DFT results

RbCdIrI3BrCl2 in #1 / r²SCAN (remark: doubtful) / reciprocal of the direction-averaged inverse hole effective mass: 1.971 m0
K2PbSe2O8 in R-3m / TPSSh / calculated Eg^dir: 5.294 eV
alpha-SnS in Pnma / HISS / calculated Eg^dir: 1.958 eV [expt.: smallest direct gap = 1.3 eV (orthorhombic)]
MgGeAs2O8 in C2/m / r²SCAN / calculated energy gap: 2.78 eV
LaRu2Ge2 in I4/mmm / MACE-MPA-0 (machine-learned potential) / mean atomic volume: 19.3 A^3/atom
LiCu2VSe4 in #111 / HSE / calculated energy gap: 1.63 eV
cubic spinel Zn2GeO4 in Fd-3m / HLE16 / mean clamped-ion dielectric constant: 3.507 / n_avg (long-wavelength limit, mean over directions): 1.873 / linear birefringence (e-ray index minus o-ray index): 0.000 [expt.: Zn2GeO4 (R-3): refractive index = 1.802 (at 589 nm, greatest principal value)]
Zr3Ti3SiAs2 in #189 / GGA-PBEsol (remark: without LO-TO splitting) / highest-frequency Γ mode without LO–TO splitting: 454 cm⁻¹
HfZr3Cu2 in #99 / BEEF-vdW / formation energy per atom: -0.15 eV/atom
SnPbTi2O6 in #107 / GGA-PBEsol / reciprocal of the direction-averaged inverse hole effective mass: 0.567 m0 / shear modulus (VRH average): 40.16 GPa / Hill Young's modulus EH: 101.6 GPa / highest zone-center phonon frequency of the computed cell: 825.5 cm⁻¹ / excess enthalpy over a mechanical mixture of P4mm PbTiO3 and P4mm SnTiO3: -1.422 meV/atom / Poisson's ratio νH in the Hill approximation: 0.265
Lu2S2Te in #71, on the lattice of Sc2S2Te / LAK / calculated energy gap: 1.61 eV
Sn3S4Se2 in #12, -4.5% uniaxial strain along [010], other dimensions held / rVV10 / strain energy: 18.64 meV/atom / uniaxial normal stress (compression negative): -5.651 GPa